First-principles data

Q: What does r²SCAN give for trigonal calcium digermanide (space group P-3m1)?
A: The ΔH_f is -0.56 eV per atom.

Task: estimate the r²SCAN result for FeNi3 (space group Imm2).
Answer: absorptive part of the interband relative permittivity at 3 eV 15 and absorptive part of the interband relative permittivity at 5 eV 5.2

Task: estimate the r²SCAN result for monoclinic F4 Na2 Sn1 (space group C2/c).
Answer: average electron effective mass 0.99 m0

Task: estimate the r2SCAN+U result for rhombohedral Hg1 Ni2 O6 Te1 (space group R3).
Answer: convex hull distance ΔE_hull 32 meV per atom, mass per unit volume 7.79 g/cm³ and ΔE_f with SOC -1.066 eV per atom

Task: estimate the r²SCAN result for monoclinic Cu3 O6 S1 (space group P21).
Answer: net magnetic moment μ 0.00 Bohr magnetons per atom

Task: estimate the r2SCAN+rVV10 result for Ti3Te4 (space group C2/m).
Answer: occupation n_3d per Ti atom 2.9, occupied Ti 3d band centre relative to E_F -1.88 eV, occupation n_5s per Te atom 1.8, occupied Te 5s band centre relative to E_F -11.76 eV, occupation n_5p per Te atom 4.5 and occupied Te 5p band centre relative to E_F -3.44 eV

Task: estimate the r²SCAN result for hexagonal Ba1 Ga1 Pd2 (space group P63/mmc).
Answer: occupation n_4p per Ga atom 2.4 and occupied Ga 4p band centre relative to E_F -2.71 eV

Task: estimate the r²SCAN result for triclinic Ba3 Nb1 O6 (space group P1).
Answer: elastic stiffness constant C44 40.5 GPa, elastic stiffness constant C55 36.9 GPa, elastic stiffness constant C66 36.5 GPa, elastic stiffness constant C14 1.3 GPa, elastic stiffness constant C15 2.2 GPa and elastic stiffness constant C16 5.0 GPa

Task: estimate the r²SCAN result for Sr3ScTa2O9 (space group P-3m1).
Answer: λ at the reflectance dip 720 nm and reflectance at the dip 2 %

Q: What does r2SCAN+rVV10 shifted to the HSE06 gap give for monoclinic F9 O2 Rb1 Re2 (space group P2/c)?
A: The refractive index at 589 nm in a direction 8° from the a axis is 1.65, the refractive index for 589 nm light polarised parallel to the b-axis is 1.67 and the refractive index n for 589 nm light polarised almost normal to the a–b plane is 1.78.

Task: estimate the HSE result for orthorhombic Cs1 I3 Yb1 (space group Pnma).
Answer: theoretical energy gap 3.51 eV

Q: What does r²SCAN give for Sc8Ru2Au (space group Imm2)?
A: The L* (CIELAB colour) is 76, the CIELAB a* is 1, the CIELAB yellow-blue coordinate b* is 2 and the C* (CIELAB color) is 2.

Task: estimate the r²SCAN result for tetragonal Ga2 Mn1 Zn1 (space group P4/mmm).
Answer: plasma energy ħω_p 5.55 eV, √⟨v_F²⟩ 9.00 ×10⁵ m/s, interconnect figure of merit ρλ 15.3 ×10⁻¹⁶ Ω m², lowest free-carrier plasma energy 5.53 eV, maximum plasma frequency 5.60 eV and product of resistivity and electron mean free path along the most favourable axis 15.3 ×10⁻¹⁶ Ω m²

Task: estimate the HSE result for orthorhombic Cl2 H2 Si1 (space group Fdd2).
Answer: theoretical smallest direct gap 6.69 eV and theoretical band gap with SOC 6.59 eV

Task: estimate the r²SCAN result for tetragonal In4 Sn4 Sr1 (space group P42/nmc).
Answer: L* (CIELAB colour) 90, CIELAB a* -1, CIELAB yellow-blue coordinate b* 2 and C* (CIELAB color) 2

Q: What does r²SCAN give for Ca2Pd5Zn4 (space group Fmmm)?
A: The unscreened intraband plasma energy is 4.50 eV, the minimum unscreened ħω_p over polarizations is 3.44 eV, the position of the lowest plasmon resonance is 7.75 eV, the −Re(ε)/Im(ε) at a wavelength of 633 nm is 0.44, the opaque-surface solar absorptance α_sol is 37 % and the luminous transmittance of a 10 nm thick film is 31 %.